SOGGA11 predicts that tetragonal Ge₂LaMgPt (#119) has a formation energy per atom of -0.94 eV per atom. hybrid DFT (HSE06) gives rhombohedral ordered Sc₀.₅Al₀.₅N (#160) (+3% [0001] uniaxial strain, lateral dimensions fixed) a computed energy band gap of 4.11 eV. PBEsol+SOC predicts that orthorhombic Au₄Ca₂GaIn₂Zn (#21) has a computed energy band gap of 0.00 eV. DFT (r2SCAN) predicts that BaCa2Mg (Fm-3m) has a unit-cell parameter a of 8.528 Å, a volumetric mass density of 2.590 g cm⁻³ and an avg. NN distance rNN of 3.693 Å. r²SCAN+D3(BJ) predicts that RbP3 (I4/mcm) has an average high-frequency dielectric constant of 4.825 and a mean long-wavelength refractive index of 2.196. DFT (r2SCAN) predicts that monoclinic aluminum orthoniobate (AlNbO₄) (#13) (-2% equibiaxial strain in (100)) (remark: without LO-TO splitting) has a highest-frequency Γ mode without LO–TO splitting of 851 cm⁻¹. DFT (r2SCAN) predicts that rhombohedral BaILiO₆Sr (#146) (remark: doubtful) has a static εr of 19.3. DFT (PBEsol) predicts that beta-tellurium(VI) oxide (-3% equibiaxial strain in (0001)) has a strain-induced change in total energy of 10.15 meV atom⁻¹. DFT (r2SCAN) predicts that rhombohedral CdInSbSe (#160) has a V/N of 32.2 Å³/atom. DFT (PBEsol) predicts that cubic CuInNiRh (#216) has a K0 of 178 GPa. DFT (r2SCAN) predicts that monoclinic CdPb₃Se₄Sn₂Te₂ (#5) has a mean separation ⟨d⟩ between lead and its 6 closest neighbors of 3.147 Å and a mean separation ⟨d⟩ between cadmium and its 6 closest neighbors of 2.982 Å. DFT (PBEsol) predicts that ZnInAl3 (Cm) (remark: without LO-TO splitting) has a highest-frequency Γ mode without LO–TO splitting of 343 cm⁻¹. DFT (LDA) gives ZrHfZn4 (F-43m) a V/N of 15.4 Å³/atom. DFT (r2SCAN) predicts that monoclinic MoNiSi₂ (#8) has an electronic DOS in a window of about ±0.2 eV centered on the Fermi energy of 0.489 states/eV per atom, an average Fermi velocity of 2.970 10⁵ m/s, an unscreened plasma energy averaged over polarisation directions of 3.178 eV and a direction-averaged ρλ of 17.54 10⁻¹⁶ Ω m². DFT (r2SCAN) predicts that monoclinic ordered Cd₀.₇₅Zn₀.₂₅Se (#8) has a formation energy per atom of -0.77 eV per atom. PET-OMAD-S (machine-learned potential) gives tetragonal Al₂Ga₂In₃Sb₇ (#119) a K0 of 45 GPa.